DFT results

gas-phase ligand exchange MoO2Cl2 + Al(N(CH3)2)3 → MoO2(N(CH3)2)Cl + Al(N(CH3)2)2Cl | ωB97X-D3(BJ) | r_Mo–N (new bond in product 1): 1.89 Å | first-product Mayer bond order for the newly created Mo–N bond: 1.05 | Mo Hirshfeld charge (first product): 0.88 e | Al-Cl distance (new bond, second product): 2.10 Å | Al–Cl Mayer bond order in the second product (new bond): 1.13 | charge on the aluminum centre in the second product by Hirshfeld partitioning: 0.57 e
the aqueous cleavage of the Si-H bond of Si(OH)2F-H by water, 3 further explicit waters, in pure water, an alternative to the lowest path found, associative path | ωB97M-V/C-PCM//B3LYP-D4 (remark: this method missed its lab check) | Gibbs energy of activation at 25 °C taken as the largest increase from the reactants or any preceding minimum: 105.4 kJ/mol
gas-phase reaction AlCl2(NiPr2)⁻ → AlCl2 + NiPr2⁻ | ωB97M-V//ωB97X-D3(BJ) (remark: not checked against measurements) | 0 K dissociation energy: 3.85 eV
O-vacancy center near the interface of a nitrided SiO2 gate dielectric on polar-oriented 4H-SiC, 4.6 Å into the amorphous SiO2 from interface 1, the Si face, (0001), of 4H-SiC against nitrided SiO2, at a site bonded to 2 Si, Fermi level at the VBM of 4H-SiC, against O2 molecules | DFT (r2SCAN) (remark: one site in one model; not checked against measurements) | formation energy for a defect charge of +2: 7.09 eV | formation energy for a defect charge of +1: 7.09 eV | formation energy for a defect charge of 0: 6.27 eV | formation energy for a defect charge of -1: 9.83 eV
α-cristobalite SiO2(101) surface with 4.9 single silanol groups per nm², I atom (bonded to Ti; one of 4 alike) of intact adsorbed TiI4, adsorbed at an areal density of 0.61/nm² | r2SCAN ΔSCF on r2SCAN+rVV10 geometries (remark: not checked against measurements) | core-level I 3d5/2 binding-energy shift (relative to I bonded to Ti in gaseous titanium tetraiodide): -1.03 eV | initial-state part of the I 3d5/2 shift (relative to I bonded to Ti in gaseous titanium tetraiodide): -0.38 eV | final-state (screening) part of the I 3d5/2 shift (relative to I bonded to Ti in gaseous titanium tetraiodide): -0.65 eV
reaction of H3PO4 with Ga(OH)2(H2O)–OGa(OH)2(H2O) (model compound for Ga2O3) that cleaves the Ga–O linkage in aqueous solution, 3 extra explicit H2O, [etchant] = 1 M, incoming ligand coordinates to the metal first | ωB97M-V/SMD//B3LYP-D4 (remark: this method missed its lab check; includes the metal's uptake of water; the metal may hold too few waters; forms with a further bridge, which can be much lower, were left out) | E_el(reactant complex) − E_el(separated reactants): -94.3 kJ/mol | electronic energy of the first transition state (Ga-O bond formation) relative to the separated reactants: -85.4 kJ/mol | ΔE_elec (separated reactants → INT, bond intact, new metal-bound group other than H2O): -137.0 kJ/mol | second-step (Ga–O bond scission) transition-state electronic energy relative to the reactants at infinite separation: -96.0 kJ/mol | electronic energy ΔE of the product complex referenced to the free reactants: -106.2 kJ/mol
F-atom loss on electron ionization of gaseous SiF3(NH3) (products: SiF2(NH3)⁺ + F + 2 e⁻) | CCSD(T)//ωB97X-D3(BJ) (remark: not checked against measurements) | 0 K thermochemical threshold energy: 12.29 eV
gas-phase electron-impact dissociative ionization WHCl2 + e⁻ → H⁺ + WCl2 + 2e⁻ | r2SCAN-D4//ωB97X-D3(BJ) (remark: not checked against measurements; a ground state's spin is unsure) | 0 K thermochemical threshold energy: 16.56 eV